Simulation summary

| Crystal | Case | Functional | Remark | Result |
|---|---|---|---|---|
| decomposition of Rh(CO)2* to Rh(CO)* + CO* on Al(CH3)-covered Al/Rh-terminated RhAl(110) at 5.9 Al(CH3)/nm² | 1.01 nm² surface supercell | rev-vdW-DF2 | the saddle has no imaginary mode on a rigid slab | dTS(Rh-C), breaking bond 2.14 Å; net atomic Bader charges summed over the adsorbate in the transition state -2.21 e; ZPE correction to Ea,fwd -0.04 eV |
| reaction Rh(EtCp)(cod)* → Rh(cod)* + (EtCp)* on Rh(211) precovered with 11.2 H per nm² | 1.78 nm² cell, cod: 1,5-cyclooctadiene | rev-vdW-DF2 | - | dTS(Rh-C), breaking bond 3.00 Å; imaginary frequency of the transition state (magnitude, rigid slab) 20 1/cm; net atomic Bader charges summed over the adsorbate in the transition state 0.27 e; ZPE correction to Ea,fwd 0.00 eV |